DFT results

YGaI$_4$ (space group C2/m, no. 12), sheet, 2-layer slab; LDA; direction-averaged hole mass m$_h$ (harmonic mean) 0.437 m_0
Ca2SnSe4 (space group Pbam); r²SCAN (remark: doubtful); direction-averaged hole mass m$_h$ (harmonic mean) 1.328 m_0
WMo2Se4Te2 (space group Cm), sheet, 2 layers; r²SCAN (remark: doubtful); direction-averaged hole mass m$_h$ (harmonic mean) 0.605 m_0
BaSr3PBr5 (space group Imm2); r²SCAN; direction-averaged hole mass m$_h$ (harmonic mean) 0.984 m_0
Ga$_6$Te$_5$Se (space group Cm, no. 8); rVV10; direction-averaged hole mass m$_h$ (harmonic mean) 0.176 m_0; Voigt–Reuss–Hill shear modulus 15.28 GPa; VRH-averaged elastic modulus E 38.31 GPa; Poisson's ratio from the Hill-averaged bulk and shear moduli 0.254
Cs$_4$Te$_3$Se$_3$ (space group P1, no. 1); mBJ; direction-averaged hole mass m$_h$ (harmonic mean) 2.788 m_0
HgZn$_2$S$_3$ (space group P3m1, no. 156); PBEsol; direction-averaged hole mass m$_h$ (harmonic mean) 0.281 m_0; Voigt–Reuss–Hill shear modulus 25.83 GPa; VRH-averaged elastic modulus E 69.04 GPa; second-order elastic constant C$_{11}$ 106.0 GPa; second-order elastic constant C$_{12}$ 49.08 GPa
YSiTe$_3$ (space group P-31m, no. 162); r2SCAN+D3(BJ); direction-averaged hole mass m$_h$ (harmonic mean) 0.411 m_0
Cs$_4$Li$_3$AgTi$_2$Te$_8$ (space group C2, no. 5); PBEsol; direction-averaged hole mass m$_h$ (harmonic mean) 0.724 m_0; excess enthalpy over a mechanical mixture of C222 Cs$_2$Li$_2$TiTe$_4$ and C222 Cs$_2$Ag$_2$TiTe$_4$ 0.105 meV/atom
CsK$_3$Sc$_2$In$_2$O$_8$ (space group C2/m, no. 12); r²SCAN; direction-averaged hole mass m$_h$ (harmonic mean) 1.151 m_0; excess enthalpy over a mechanical mixture of P2/m K$_2$ScInO$_4$ and P2/m Cs$_2$ScInO$_4$ 21.70 meV/atom
K$_2$CdGeSe$_3$S (space group Cm, no. 8); PBEsol; direction-averaged hole mass m$_h$ (harmonic mean) 0.870 m_0; excess enthalpy over a mechanical mixture of I-42m K$_2$CdGeSe$_4$ and I-42m K$_2$CdGeS$_4$ 3.054 meV/atom
Rb$_4$GaI$_5$ (space group I4, no. 79); r²SCAN; direction-averaged hole mass m$_h$ (harmonic mean) 1.961 m_0
HfS2 (space group C2/m); HSE06+D3(BJ); direction-averaged hole mass m$_h$ (harmonic mean) 0.662 m_0
Li$_2$AgAsSe$_2$S$_2$ (space group Fmm2, no. 42); HSE06; direction-averaged hole mass m$_h$ (harmonic mean) 1.156 m_0; excess enthalpy over a mechanical mixture of I-42m Li$_2$AgAsS$_4$ and I-42m Li$_2$AgAsSe$_4$ 4.311 meV/atom
SrAg$_2$SeTe (space group P3m1, no. 156); MS0; direction-averaged hole mass m$_h$ (harmonic mean) 0.268 m_0
MgGaAlS$_3$Te (space group P1, no. 1); PBEsol; direction-averaged hole mass m$_h$ (harmonic mean) 1.346 m_0; Voigt–Reuss–Hill shear modulus 18.97 GPa; VRH-averaged elastic modulus E 48.83 GPa; highest Gamma-point phonon wavenumber of the calculated cell 432.1 cm-1; Poisson's ratio from the Hill-averaged bulk and shear moduli 0.287; longitudinal sound speed in the polycrystalline material 4.339 km/s